Calculated properties

Calculations on the coincidence interface of Rh(111) with Ti-terminated TiN(111) (16:13 coincidence cell, rotation angle 13.9°, TiN strained by -0.4% and -0.4%) with r2SCAN (remark: an idealized interface) yield a minimum interfacial Rh-N distance of 3.32 Å and a minimum interfacial Rh-Ti distance of 2.34 Å.